Task: estimate the ωB97M-V//ωB97X-D3(BJ) result for gaseous RuEt(CO)2 (name: dicarbonyl(ethyl)ruthenium).
Answer: weight of Ru-centered 4d orbitals in the relaxed anion's excess-electron orbital 77 %, weight of Ru-centered 5s orbitals in the relaxed anion's excess-electron orbital 19 % and rms radius of the added electron's orbital at the anion equilibrium geometry 1.4 Å

Q: What does ωB97M-V//ωB97X-D3(BJ) give for gaseous Ru(C4H6)(CO) (name: (butadiene)(carbonyl)ruthenium)?
A: The weight of Ru-centered 4d orbitals in the relaxed anion's excess-electron orbital is 55 %, the weight of C-centered 2p orbitals in the relaxed anion's excess-electron orbital is 33 %, the weight of O-centered 2p orbitals in the relaxed anion's excess-electron orbital is 4 %, the excess-electron MO fraction outside the free atoms' occupied AO shells (optimized anion) is 5 % and the rms radius of the added electron's orbital at the anion equilibrium geometry is 1.9 Å.

Task: estimate the ωB97M-V//ωB97X-D3(BJ) result for gaseous RuFCl2 (name: dichlorofluororuthenium).
Answer: weight of Ru-centered 4d orbitals in the relaxed anion's excess-electron orbital 82 %, weight of Ru-centered 5s orbitals in the relaxed anion's excess-electron orbital 12 %, weight of Cl-centered 3p orbitals in the relaxed anion's excess-electron orbital 4 % and rms radius of the added electron's orbital at the anion equilibrium geometry 1.2 Å

Q: What does ωB97M-V//ωB97X-D3(BJ) give for gaseous RuOBr2 (name: dibromooxoruthenium)?
A: The weight of Ru-centered 4d orbitals in the relaxed anion's excess-electron orbital is 65 %, the weight of O-centered 2p orbitals in the relaxed anion's excess-electron orbital is 26 %, the weight of Br-centered 4p orbitals in the relaxed anion's excess-electron orbital is 6 % and the rms radius of the added electron's orbital at the anion equilibrium geometry is 1.4 Å.

Task: estimate the ωB97M-V//ωB97X-D3(BJ) result for gaseous RuCpCl(CO)2 (name: dicarbonylchloro(cyclopentadienyl)ruthenium).
Answer: weight of Ru-centered 4d orbitals in the relaxed anion's excess-electron orbital 50 %, weight of C-centered 2p orbitals in the relaxed anion's excess-electron orbital 22 %, weight of Cl-centered 3p orbitals in the relaxed anion's excess-electron orbital 17 % and rms radius of the added electron's orbital at the anion equilibrium geometry 2.0 Å

Q: What does ωB97M-V//ωB97X-D3(BJ) give for gaseous RuCl(CO)3 (name: tricarbonylchlororuthenium)?
A: The weight of Ru-centered 4d orbitals in the relaxed anion's excess-electron orbital is 76 %, the weight of Ru-centered 5s orbitals in the relaxed anion's excess-electron orbital is 9 %, the weight of C-centered 2p orbitals in the relaxed anion's excess-electron orbital is 7 %, the weight of O-centered 2p orbitals in the relaxed anion's excess-electron orbital is 5 % and the rms radius of the added electron's orbital at the anion equilibrium geometry is 1.4 Å.

Task: estimate the ωB97M-V//ωB97X-D3(BJ) result for gaseous Ru(OAc)2 (name: bis(acetato)ruthenium).
Answer: weight of Ru-centered 4d orbitals in the relaxed anion's excess-electron orbital 72 %, weight of Ru-centered 5s orbitals in the relaxed anion's excess-electron orbital 24 % and rms radius of the added electron's orbital at the anion equilibrium geometry 1.5 Å

Q: What does ωB97M-V//ωB97X-D3(BJ) give for gaseous Ru(dmpd) (name: (2,4-dimethylpentadienyl)ruthenium)?
A: The weight of Ru-centered 4d orbitals in the relaxed anion's excess-electron orbital is 44 %, the weight of Ru-centered 5s orbitals in the relaxed anion's excess-electron orbital is 23 %, the weight of C-centered 2p orbitals in the relaxed anion's excess-electron orbital is 23 %, the excess-electron MO fraction outside the free atoms' occupied AO shells (optimized anion) is 7 % and the rms radius of the added electron's orbital at the anion equilibrium geometry is 2.0 Å.

Task: estimate the ωB97M-V//ωB97X-D3(BJ) result for gaseous RuOF2 (name: difluorooxoruthenium).
Answer: weight of Ru-centered 4d orbitals in the relaxed anion's excess-electron orbital 76 %, weight of Ru-centered 5s orbitals in the relaxed anion's excess-electron orbital 16 %, weight of F-centered 2p orbitals in the relaxed anion's excess-electron orbital 4 % and rms radius of the added electron's orbital at the anion equilibrium geometry 1.3 Å

Q: What does ωB97M-V//ωB97X-D3(BJ) give for gaseous Ru(allyl)I(CO)2 (name: (allyl)dicarbonyliodoruthenium)?
A: The weight of Ru-centered 4d orbitals in the relaxed anion's excess-electron orbital is 51 %, the weight of I-centered 5p orbitals in the relaxed anion's excess-electron orbital is 22 %, the weight of C-centered 2p orbitals in the relaxed anion's excess-electron orbital is 11 %, the weight of Ru-centered 5s orbitals in the relaxed anion's excess-electron orbital is 6 % and the rms radius of the added electron's orbital at the anion equilibrium geometry is 2.0 Å.

Q: What does ωB97M-V//ωB97X-D3(BJ) give for gaseous RuCpCl(CO) (name: carbonylchloro(cyclopentadienyl)ruthenium)?
A: The weight of Ru-centered 4d orbitals in the relaxed anion's excess-electron orbital is 58 %, the weight of C-centered 2p orbitals in the relaxed anion's excess-electron orbital is 30 %, the weight of Cl-centered 3p orbitals in the relaxed anion's excess-electron orbital is 7 % and the rms radius of the added electron's orbital at the anion equilibrium geometry is 1.8 Å.

Q: What does ωB97M-V//ωB97X-D3(BJ) give for gaseous Ru(acac)(CO) (name: (acetylacetonato)(carbonyl)ruthenium) (remark: a ground state's spin is unsure)?
A: The weight of Ru-centered 4d orbitals in the relaxed anion's excess-electron orbital is 49 %, the weight of Ru-centered 5s orbitals in the relaxed anion's excess-electron orbital is 29 %, the weight of O-centered 2p orbitals in the relaxed anion's excess-electron orbital is 8 %, the weight of C-centered 2p orbitals in the relaxed anion's excess-electron orbital is 5 %, the excess-electron MO fraction outside the free atoms' occupied AO shells (optimized anion) is 5 % and the rms radius of the added electron's orbital at the anion equilibrium geometry is 1.7 Å.

Task: estimate the ωB97M-V//ωB97X-D3(BJ) result for gaseous RuI(CO) (name: carbonyliodoruthenium).
Answer: weight of Ru-centered 4d orbitals in the relaxed anion's excess-electron orbital 100 % and rms radius of the added electron's orbital at the anion equilibrium geometry 1.1 Å

Q: What does ωB97M-V//ωB97X-D3(BJ) give for gaseous RuClBr (name: bromochlororuthenium)?
A: The weight of Ru-centered 4d orbitals in the relaxed anion's excess-electron orbital is 59 %, the weight of Ru-centered 5s orbitals in the relaxed anion's excess-electron orbital is 34 % and the rms radius of the added electron's orbital at the anion equilibrium geometry is 1.6 Å.

Task: estimate the ωB97M-V//ωB97X-D3(BJ) result for gaseous RuCl3(NH2) (name: amidotrichlororuthenium) (remark: a ground state's spin is unsure).
Answer: weight of Ru-centered 4d orbitals in the relaxed anion's excess-electron orbital 82 %, weight of Ru-centered 5s orbitals in the relaxed anion's excess-electron orbital 10 %, weight of Cl-centered 3p orbitals in the relaxed anion's excess-electron orbital 5 % and rms radius of the added electron's orbital at the anion equilibrium geometry 1.2 Å

Q: What does ωB97M-V//ωB97X-D3(BJ) give for gaseous RuOF3 (name: trifluorooxoruthenium) (remark: a ground state's spin is unsure)?
A: The weight of Ru-centered 4d orbitals in the relaxed anion's excess-electron orbital is 71 %, the weight of F-centered 2p orbitals in the relaxed anion's excess-electron orbital is 20 %, the weight of O-centered 2p orbitals in the relaxed anion's excess-electron orbital is 8 % and the rms radius of the added electron's orbital at the anion equilibrium geometry is 1.3 Å.